We ran PET-MAD-S 1.6 (machine-learned potential) on ScGa<sub>5</sub>InN<sub>7</sub> in No. 160 and found that its G<sub>Hill</sub> is 76.54 GPa, its VRH-averaged elastic modulus E is 199.4 GPa, its elastic tensor component C<sub>11</sub> is 305.3 GPa, its elastic tensor component C<sub>12</sub> is 107.8 GPa, its elastic tensor component C<sub>13</sub> is 83.40 GPa and its elastic tensor component C<sub>33</sub> is 358.1 GPa.
When NiAuIn in Imma is calculated with PBEsol, the average volume per atom is 18.0 Å³ per atom.